Calculated properties

Calculations on ZnPt3Ba2Si4 in C222 with vdW-DF-C09 yield an electronic density of states near the Fermi level (within about 0.4 eV) of 0.474 states/eV per atom.

Calculations on the V_S^0 defect in TaCuRb2S4 in Fddd (periodic cell with 32 atoms) with HSE06 yield a calculated largest gap near E_F of 2.571 eV and a calculated occupied-unoccupied gap of 2.571 eV.

With PBEsol, we obtain for a neutral Al-on-C antisite (site 1 of 3) in HfTi5AlC3 in R3m (40-atom cell) an electronic density of states near the Fermi level (within about 0.4 eV) of 0.577 states/eV per atom.

With r2SCAN, we obtain for Sn2FeCrCu4S8 in I-4m2 a magnetic moment of 0.5 μB/atom.